SnGe3 (R3m), -0.5% biaxial strain in the (0001) plane by vdW-DF-C09 (remark: doubtful: the k-mesh, or the interpolation on it, may be too coarse) -> density of states N(E) averaged over approximately EF ± 0.2 eV 0.054 states/eV per atom
WNbS4 (P-6m2), lattice parameters set to WReS4 values by PBE+D3(BJ) -> density of states N(E) averaged over approximately EF ± 0.2 eV 0.406 states/eV per atom
Ag3In (P-6m2) by DFT-PBEsol (remark: doubtful) -> density of states N(E) averaged over approximately EF ± 0.2 eV 0.283 states/eV per atom, Fermi velocity averaged over the Fermi surface 9.419 10⁵ m/s
IrPt2PdSi4 (Pm) by DFT-r2SCAN -> density of states N(E) averaged over approximately EF ± 0.2 eV 0.224 states/eV per atom
Au2Ga2SeTe3 (Fmm2), lattice parameters set to In2Ga2SeTe3 values by DFT-PBEsol (remark: doubtful) -> density of states N(E) averaged over approximately EF ± 0.2 eV 0.102 states/eV per atom
ZnHg3S3Te (Pmm2) by DFT-PBEsol -> density of states N(E) averaged over approximately EF ± 0.2 eV 0.395 states/eV per atom
cobalt aluminide (P2/m) by DFT-PBE -> density of states N(E) averaged over approximately EF ± 0.2 eV 0.664 states/eV per atom, near-EF spin polarization -18.87 %, highest spin moment of any atom 0.744 Bohr magnetons
Hg2Cd (I4/mmm), lattice parameters set to Hf2Cd values by DFT-r2SCAN -> density of states N(E) averaged over approximately EF ± 0.2 eV 0.319 states/eV per atom, Fermi velocity averaged over the Fermi surface 12.64 10⁵ m/s
Cr3Mn3Ir2 (P-6m2) by DFT-PBEsol -> density of states N(E) averaged over approximately EF ± 0.2 eV 1.191 states/eV per atom
InBiS2 (P-6m2), under 6 GPa by AM05 -> density of states N(E) averaged over approximately EF ± 0.2 eV 0.281 states/eV per atom, Fermi velocity averaged over the Fermi surface 4.907 10⁵ m/s
LaYRu4Sb4 (C2/m), ε_[001] = +1.5%, uniaxial by DFT-PBE -> density of states N(E) averaged over approximately EF ± 0.2 eV 0.477 states/eV per atom, strain-induced change in total energy 1.527 meV/atom, σ (uniaxial, tension positive) 1.603 GPa
Mo3Ru6Ni (P3m1), ε_[1-100] = +0.5%, uniaxial by DFT-PBEsol -> density of states N(E) averaged over approximately EF ± 0.2 eV 1.062 states/eV per atom, strain-induced change in total energy 0.239 meV/atom, σ (uniaxial, tension positive) 1.347 GPa
MoAl2 (P4/mmm), +0.75% biaxial strain in the (001) plane by DFT (LDA) -> density of states N(E) averaged over approximately EF ± 0.2 eV 0.508 states/eV per atom, Fermi velocity averaged over the Fermi surface 4.085 10⁵ m/s
Pt2MnGa (Fm-3m) by DFT-PBEsol -> density of states N(E) averaged over approximately EF ± 0.2 eV 0.506 states/eV per atom, Fermi velocity averaged over the Fermi surface 6.196 10⁵ m/s, near-EF spin polarization -17.58 %, highest spin moment of any atom 3.592 Bohr magnetons
NbWSSe3 (P3m1), (0001)-plane biaxial strain: +2% by DFT-PBE -> density of states N(E) averaged over approximately EF ± 0.2 eV 0.497 states/eV per atom
BeNi (Pm-3m) by PW91 -> density of states N(E) averaged over approximately EF ± 0.2 eV 0.466 states/eV per atom, Fermi velocity averaged over the Fermi surface 4.281 10⁵ m/s
Na2TlIn (F-43m) by AM05 -> density of states N(E) averaged over approximately EF ± 0.2 eV 0.278 states/eV per atom, Fermi velocity averaged over the Fermi surface 7.361 10⁵ m/s
ThSbSe (P4/nmm) by DFT-r2SCAN -> density of states N(E) averaged over approximately EF ± 0.2 eV 0.435 states/eV per atom
Lu2IrNi (Fm-3m) by DFT-r2SCAN -> density of states N(E) averaged over approximately EF ± 0.2 eV 0.478 states/eV per atom, Fermi velocity averaged over the Fermi surface 6.620 10⁵ m/s
Re2SSe3 (P3m1), on the lattice of W2SSe3 by PBE+D3(BJ) -> density of states N(E) averaged over approximately EF ± 0.2 eV 0.845 states/eV per atom
GeIn2Te4, sheet by DFT (LDA) (remark: doubtful) -> density of states N(E) averaged over approximately EF ± 0.2 eV 0.220 states/eV per atom
CaMn3Te4 (P-3m1) by DFT-PBEsol (remark: not the ground state) -> density of states N(E) averaged over approximately EF ± 0.2 eV 0.741 states/eV per atom, near-EF spin polarization -3.81 %, highest spin moment of any atom 3.805 Bohr magnetons
HfNbN2 (P4/mmm) by DFT-PBE -> density of states N(E) averaged over approximately EF ± 0.2 eV 0.457 states/eV per atom, Fermi velocity averaged over the Fermi surface 7.946 10⁵ m/s
NiCu3Al4 (Pmmm) by PW91 (remark: doubtful: the k-mesh, or the interpolation on it, may be too coarse) -> density of states N(E) averaged over approximately EF ± 0.2 eV 0.216 states/eV per atom